When LaNi₂Ge₂ in P4/nmm, #129 is calculated with r2SCAN meta-GGA, the formation energy is -0.70 eV/atom.